Calculated properties

We ran ωB97X-D3(BJ) on the gas-phase protonolysis TS for SiClF$_2$CH$_3$ + HF → SiClF$_3$ + CH$_4$ (via the spin-singlet route) and found that its modulus of the imaginary frequency ω‡ is 977 1/cm, its silicon–hydrogen interatomic distance for the additional bond joining the reactants is 1.80 Å, its order of the additional silicon-hydrogen bond between the two reacting species from Mayer analysis is 0.15 and its Hirshfeld fragment charge (first reactant) is 0.04 e.